Computed values

Formula & Space group & Case & Functional & Average distance from each atom to its closest neighbor [angstrom] & Average of the 4 shortest interatomic distances from the In site [angstrom] \\
\hline
As1 Cu1 In1 O4 & No. 82 & keeping the AgCuAsO4 lattice & DFT-r2SCAN & 1.833 & 2.265 \\